Crystal	Space group	System	Functional	Remark	Result
diamond cubic Si	Fd-3m	interstitial V, charge +2, 3 unpaired electrons	PBEsol	-	vanadium–silicon distance for the 4 closest silicon neighbors 2.45 angstrom; V–Si stretching force constant for the 4 nearest Si neighbors 4.7 eV/Å²; V–Si distance (5th to 10th nearest Si atoms) 2.74 angstrom; V–Si stretching force constant for the 5th to 10th nearest Si atoms 2.0 eV/Å²
zincblende Ge<sub>0.5</sub>Si<sub>0.5</sub>	-	vanadium on the Ge site, ordered model, charge -1, 2 unpaired electrons	PBEsol	from a small supercell, whose images affect the defect strongly	vanadium–silicon distance for the 4 closest silicon neighbors 2.40 angstrom; V–Si stretching force constant for the 4 nearest Si neighbors 8.2 eV/Å²